RPBE on r²SCAN geometries predicts that vacancy-mediated migration of palladium in niobium disilicide (NbSi2) (P6_222) (Nb-site species + V_Nb pair, chemical-potential range cut off by elemental precipitation or spontaneous vacancies, stability against other compounds not imposed) (remark: the same calculation in r2SCAN missed its lab check; an upper bound; diffusion in real samples may be far faster) has a Nb-rich activation energy for diffusion via equilibrium vacancies of 7.90 eV and a Si-rich activation energy for diffusion via equilibrium vacancies of 6.32 eV.